Calculated properties

We ran r²SCAN on bulk BP (F-43m) in which Si substitutes for 6.25% of the P (N_Si = 2.7×10²¹ cm⁻³) (periodically repeated neutral dopants, lattice constants fixed at the undoped r2SCAN values, no SOC) (remark: not checked against measurements; the Fermi level is uncertain) and found that its E_VBM − EF is 0.492 eV and its E_CBM − EF is 1.773 eV.

When In-substituted Si3Ge (P-4m2, 0.521% of Si atoms replaced, dopant density 1.9×10²⁰ cm⁻³) (chemically ordered alloy, supercell of neutral dopants, mm2 dopant site with 2 Si and 2 Ge nearest neighbors, lattice constants from undoped r2SCAN, SOC not included) is calculated with LAK on r2SCAN geometries (remark: not checked against measurements; another form is close in energy, and other methods may prefer it), the rigid-band Fermi energy measured downward from the valence band edge of the dopant-free host at matched hole density is 0.120 eV and the electronic density of states at EF from the undoped band structure, held rigid with the same number of valence band holes is 2.6e+21 per eV per cm³.

We ran r²SCAN on Zn-substituted InSb (F-43m, 6.25% Zn occupancy on the In site, 9.0×10²⁰ cm⁻³) (non-SOC calculation, ordered array of charge-neutral dopants, undoped r2SCAN+rVV10 cell parameters) (remark: not checked against measurements) and found that its εv − εF for the undoped host with a jellium background at matched hole concentration is 0.305 eV.

When GaAlAs2 (P-4m2) with Cd on 3.12% of the Ga sites (3.4×10²⁰ cm⁻³) (ordered alloy, periodic array of neutral dopants, at the undoped r2SCAN lattice, no spin-orbit coupling) is calculated with r²SCAN (remark: not checked against measurements), the εv − εF for the undoped host with a jellium background at matched hole concentration is 0.121 eV.